harmonic transition-state theory on RPBE//rev-vdW-DF2 run on C6* (chain) → CCCC* + C2* on Ru(0001), chain-C6: a chain of bare carbon atoms finished: log10 of the forward rate constant in s⁻¹ (200 °C) = -1.3, log10 of the forward rate constant in s⁻¹ (300 °C) = 1.1, log10 of the forward rate constant in s⁻¹ (400 °C) = 2.7, log10 of the backward rate constant in s⁻¹ (300 °C, per site at unit coverages) = 1.0
harmonic transition-state theory on optB88-vdW//rev-vdW-DF2 run on breakdown of MoO(OH)I₂ already adsorbed on molybdenum (111) into MoOI₂* and OH* (remark: the same calculation in rev-vdW-DF2 missed its lab check on barriers; the barrier may be far too high, as the path may not begin at the reactant's lowest pose; only an estimate, as no saddle converged) finished: log10 of the forward rate constant in s⁻¹ (200 °C) = 3.0, log10 of the forward rate constant in s⁻¹ (300 °C) = 4.8, log10 of the forward rate constant in s⁻¹ (400 °C) = 6.0